Calculated properties

r2SCAN+D3(BJ) gives neutral Ir_i in La2VIr4Si3 (P-4m2, No. 115) (cell size N_atoms = 30) (remark: doubtful: the cells may be in different spin or electronic states, so their differences needn't come from the stated change) a spin polarization near E_F of -1.15 % and a total magnetic moment per cell of 1.441 Bohr magnetons.

HSE06 predicts that a CdHgS2(100) slab (P-4m2, No. 115) (14.5 Å thick film) has an average nearest-neighbor distance of 2.513 Å, a height difference between the highest and lowest nuclei in the film of 12.85 Å and a shortest interatomic distance d_min of 2.458 Å.

SOGGA predicts that K2NaBP2 (C2/m, No. 12) has a calculated energy band gap of 1.8 eV.

PET-OMat-S (machine-learned potential) predicts that Bi_Co in C15 NbCo2 (Fd-3m, No. 227) (1-in-16 replacement) has a substitution energy of 2.2 eV.

r2SCAN+SOC gives a neutral Al vacancy in MgGa6Al (P4/mmm) (32-atom cell, from the pure elements) a formation energy of -0.3 eV.

r2SCAN gives Cs4IrS3O (P1, No. 1) (remark: not the ground state) a ν_VRH of 0.318, a polycrystalline longitudinal sound velocity of 2.398 km s⁻¹, a polycrystalline shear wave velocity of 1.238 km s⁻¹ and a Debye temperature (elastic) of 129.1 K.

HSE06 gives PbBiO2F (P21/m) a calculated largest E_g near the Fermi energy of 3.250 eV and a calculated gap between the highest occupied and lowest unoccupied levels of 3.250 eV.

MVS gives a (0001) film of Cu2Sn3 (about 13 Å thick) an average DOS within approximately ±0.2 eV of the Fermi level of 0.470 states/eV per atom.